Computed values

| Crystal | Symmetry | Case | Method | Remark | Substitution energy [eV] |
|---|---|---|---|---|---|
| Al3GaAs4 | P-43m, cubic | Zn-on-Ga substitution, 1 out of 4 | PBE+D3(BJ) | doubtful: it includes the strain energy of another functional's geometry | 0.90 |